With LDA, we obtain for SrZnOTe [Cmc2₁] a computed band gap of 1.61 eV.
Calculations on Hf₄InGeN₂ [P6̄m2] with HSEsol yield a computed band gap of 0.00 eV.
With HSE12s, we obtain for PNO [Cc] a computed band gap of 6.96 eV.
Calculations on BCT-zinc(II) oxide with SOGGA yield a computed band gap of 0.64 eV. In experiments on ZnO (P63mc), the band gap is 3.34 eV.
With HSE06, we obtain for PdSn₂ [Fm3̄m] a computed band gap of 0.00 eV. Experiment gives PdSn2 (phase not stated) a band gap of 0 eV (a metal, no gap).
Calculations on Lu₂ScSn₃O₆ [C2/m] with LDA yield a computed band gap of 0.00 eV.
Calculations on MgCd₂Zn₃S₆ [Pmm2] with GLLB-SC yield a computed band gap of 3.19 eV.
With PBEsol, we obtain for ZnBiS2Cl [C2/m] a computed band gap of 2.01 eV.
With HSE06, we obtain for V₃Cr₂W₇ [Immm] (under biaxial strain of +3.6% in the (100) plane) a computed band gap of 0.00 eV.
With PBEsol, we obtain for Ta3NbVN5 [P3m1] a computed band gap of 0.00 eV.
Calculations on InSbS₃ [Cmc2₁] (under uniaxial strain of +1.2% in the [010] direction) with PBEsol+D3(BJ) yield a computed band gap of 0.42 eV.
Calculations on Na2BaSrSb2 [P-4m2] (on the lattice of Na2BaSrAs2) with HSE06 yield a computed band gap of 1.83 eV.
With rVV10, we obtain for TiSn₃SSe₇ [P3m1] a computed band gap of 0.00 eV.
Calculations on ZrNi2Sn [P63/mmc] with HSE06 yield a computed band gap of 0.00 eV. Measurements on ZrNi2Sn (Heusler, Fm-3m) find a band gap of 0 eV (a metal, no gap).
Calculations on Ca₆SnO₈ [Fm3̄m] with HSE06 yield a computed band gap of 4.90 eV.
Calculations on Sr3Ti2ZrO9 [P-3m1] (+1.2% biaxial strain in the (0001) plane) with HSE03 yield a computed band gap of 3.33 eV.